Calculated properties

compound, symmetry, case, functional, remark, result
"otherwise uncovered Si0.75Ge0.25(001)-2×1, commensurate with the silicon lattice at −1.0% strain", -, "reaction H* + H* → H2(g) (recombinative desorption) at the two atoms of one dimer (Si-H and Si-H), 2.36 nm² slab cell", r2SCAN+rVV10, one random arrangement of the alloy, "zero-point correction to the activation barrier -0.10 eV; zero-point correction to ΔE_rxn, to the separated products -0.16 eV"
"aqueous conversion of [In(C5H7NO4)(H2O)3]⁺ (distorted octahedral, singlet, ligand bound by 1 amine N and 2 carboxyl O) to [In(C5H7NO4)(H2O)4]⁺ (pentagonal bipyramidal, singlet, ligand bound by 1 amine N and 2 carboxyl O)", -, "balanced by liquid water; ligand, in any protonation state: L-glutamate", ωB97M-V/SMD//B3LYP-D4 with no outer waters, not checked against measurements, standard-state Gibbs free energy change (25 °C) 22.7 kJ mol⁻¹
the gas-phase dissociative ionization e⁻ + GaMe2(CH2tBu) → GaMe2 + CH2tBu⁺ (rearranged) + 2 e⁻, -, -, r2SCAN-D4//ωB97X-D3(BJ), not checked against measurements, thermodynamic threshold energy at 0 K 9.32 eV
nickel monosilicide (NiSi), Pnma, "In_{i} diffusion, lattice parameters b < a < c", RPBE on r2SCAN geometries, not checked against measurements, "energy barrier for migration parallel to [010] 1.63 eV; E_m (3D) 2.12 eV; transition-state solution energy of In, highest saddle, vs. elemental bulk In 5.36 eV"
theta-alumina, -, "substitutional N on the O site, charge 0, spin 1/2, on the O site with 3 Al at a mean 1.79 Å, about Cs symmetry, nucleus: Al with 3 O at 1.75 to 1.79 Å and 1 N at 1.82 Å, 1.82 Å from the atom with the most spin, mean of 2 alike", DD-PBE0 on HSE06 geometries, -, e²qQ/h of ²⁷Al 5.80 MHz; Voronoi spin population of the atom 0.005 electrons
bare Ru(0001), -, "reaction Ta(NMe2)5 → C10H29N5Ta* + H* (by C-H scission; Ta(NMe2)5 = pentakis(dimethylamido)tantalum) at a full inhibitor layer of butanethiol (bound by BuSH → C4H9S* + ½ H2; 5.7 per nm²), less one molecule per cell,, 1.57 nm² cell, gas at 10 Pa", transition-state theory on optB88-vdW//r2SCAN+rVV10, "not checked against measurements; from a constrained structure, not a true saddle; with estimated vibrations", Arrhenius activation energy of the surface reaction starting from the adsorbed state at 250 °C 4.48 eV; base-10 logarithm of the unimolecular rate constant from the adsorbed state in s⁻¹ at 250 °C -33.6; log10 of the reactive sticking probability at 250 °C -44.9
C3H6NO2⁻ in aqueous solution, -, "singlet; ligand, in any protonation state: β-alaninate", ωB97M-V/SMD//B3LYP-D4 with no outer waters, -, IAO charge on the most negative donor atom -0.79 e; intrinsic atomic orbital (IAO) charge of the most positive hydrogen 0.297 e
"RuO4 adsorbed on bare Si(100), with buckled dimers (p(2×2))", -, "coverage 0.85 per nm², reacted: 4 of its O on 1 Si, inserted into a surface bond, and in the surface 1 Si-Si bond opened", ωB97M-V//r2SCAN+rVV10, the same calculation in r2SCAN+rVV10 missed its lab check, reactive adsorption energy relative to the gas-phase molecule (negative = exothermic) -10.38 eV
Li-Hf co-doped wurtzite AlN with 12.5% Li and 25% Hf on the cation sites, -, "σ = 0, single SQS configuration, Al30Hf12Li6N48", r2SCAN+rVV10, not checked against measurements, lattice parameter a 3.290 Å; unit-cell edge c 4.883 Å
"near-interface Si dangling bond (back bonds: 2 Si, 1 O) in SiO2 on Si(001)", -, "1.2 Å into the Si from interface 1, total charge 0, reaction: Si• + HCl → Si-Cl + H", hybrid DFT (HSE06), "one path at one site in one model; the released atom ends up bonded, not free; an end point may not be fully relaxed; the path dips below its end; not checked against measurements", energy of the reaction-path end point relative to the neutral dangling bond and HCl at infinite separation -0.35 eV
interstitial H in the near-interface region of the Al2O3/GaN(0001) system, -, "0.6 Å inside the amorphous Al2O3 from interface 1, where it meets the Ga face (0001) of GaN, charge +1 geometry bonded to 1 O, charge -1 geometry bonded to 1 Al", hybrid DFT (HSE06), one site in one model, "net spin moment of the cell at charge 0 1 Bohr magnetons; Q(H) from IAO analysis, charge state 0 0.05 e; highest Hirshfeld atomic spin density, on H, q = 0 0.39 Bohr magnetons"
asymmetric 48.2° grain boundary (5 -7 1)/(-1 -1 1) (Σ15) in fcc Rh, -, -, DFT (r2SCAN), not checked against measurements; a lower structure may exist, grain boundary energy (γ_gb) 1.44 J/m²